DFT results

| crystal | symmetry | system | functional | remark | result |
|---|---|---|---|---|---|
| alpha-germanium monotelluride | - | Na_i | DD-RSH-CAM | - | distance from the Na atom to its nearest neighbour, Te (charge +1) 2.84 Å |
| ZnTe | F-43m | Na on Zn's site | DD-RSH-CAM | this charge state isn't settled | distance from the Na atom to its nearest neighbour, Te (charge 0) 2.79 Å; displacement of the Na atom from the lattice site (charge 0) 0.22 Å; distance from the Na atom to its nearest neighbour, Te (charge -1) 2.76 Å; displacement of the Na atom from the lattice site (charge -1) 0.05 Å |
| rhombohedral antimony(III) telluride | - | Na_Sb | DD-RSH-CAM | - | distance from the Na atom to its nearest neighbour, Te (charge -2) 3.10 Å; displacement of the Na atom from the lattice site (charge -2) 0.01 Å |